{"compound": "LaYO3", "space_group": "No. 156", "system": "biaxially strained by +4.5% in the (10-10) plane, cell otherwise fixed", "method": "r2SCAN", "remark": "doubtful", "directionally averaged hole effective mass (harmonic mean) [m₀]": 1.339}
{"compound": "rhombohedral Al4C3", "system": "+1.5% isotropic strain within the (0001) plane", "method": "PBEsol", "directionally averaged hole effective mass (harmonic mean) [m₀]": 0.717, "ΔE vs. the undeformed cell [meV/atom]": 6.680, "mean in-plane stress σ_∥ (positive = tensile) [GPa]": 6.064}
{"compound": "MgAgAs-type HfNiSn", "system": "under uniaxial strain of -1.5% in the [111] direction", "method": "PBE", "remark": "doubtful: the gap is so narrow that the bands may be inverted", "directionally averaged hole effective mass (harmonic mean) [m₀]": 0.539}
{"compound": "Al2SeS", "space_group": "No. 187", "method": "PBE+D3(BJ)", "directionally averaged hole effective mass (harmonic mean) [m₀]": 0.513, "Voigt–Reuss–Hill shear modulus [GPa]": 19.74, "Young's modulus (Voigt–Reuss–Hill average) [GPa]": 49.30, "c11 [GPa]": 102.0, "c12 [GPa]": 27.08}